Simulation summary

Q: What does r2SCAN+rVV10 give for a free-standing (-101) film of 8 cation layers cut from monoclinic (P21/c) HfO2 (at +3% biaxial strain, bare) (remark: not checked against measurements)?
A: The ⟨q_Bader⟩ of cations in cation layer 1 (surface layer = 1, average of both faces) is 2.58 e, the ⟨q_Bader⟩ of cations in cation layer 2 (surface layer = 1, average of both faces) is 2.65 e, the ⟨q_Bader⟩ of cations in cation layer 3 (surface layer = 1, average of both faces) is 2.66 e and the ⟨q_Bader⟩ of cations in cation layer 4 (surface layer = 1, average of both faces) is 2.66 e.

Task: estimate the r2SCAN+rVV10 result for a slab model of the orthorhombic Pca21 Hf0.5Zr0.5O2 (111) surface (free-standing, 8 cation layers) (polar axis along c, alternating Hf and Zr planes, clean surfaces) (remark: not checked against measurements).
Answer: mean QTAIM charge of the cations in cation plane 1 from the surface at the positive end of the polarization 2.64 e, mean QTAIM charge of the cations in cation plane 2 from the surface at the positive end of the polarization 2.67 e, mean QTAIM charge of the cations in cation plane 3 from the surface at the positive end of the polarization 2.67 e, mean QTAIM charge of the cations in cation plane 4 from the surface at the positive end of the polarization 2.67 e, mean QTAIM charge of the cations in cation plane 5 from the surface at the positive end of the polarization 2.67 e and mean QTAIM charge of the cations in cation plane 6 from the surface at the positive end of the polarization 2.67 e

Q: What does r2SCAN+rVV10 give for a free-standing (100) film of 8 cation layers cut from tetragonal (P42/nmc) ZrO2 (indexed on a 3.6 × 3.6 × 5.2 Å cell, 1×2 cell, bare) (remark: not checked against measurements; it may have no barrier to the lower form; only metastable)?
A: The avg. cation Bader charge, cation layer no. 1 from higher-vacuum-level surface is 2.61 e, the avg. cation Bader charge, cation layer no. 2 from higher-vacuum-level surface is 2.66 e, the avg. cation Bader charge, cation layer no. 3 from higher-vacuum-level surface is 2.69 e, the avg. cation Bader charge, cation layer no. 4 from higher-vacuum-level surface is 2.68 e, the avg. cation Bader charge, cation layer no. 5 from higher-vacuum-level surface is 2.69 e and the avg. cation Bader charge, cation layer no. 6 from higher-vacuum-level surface is 2.68 e.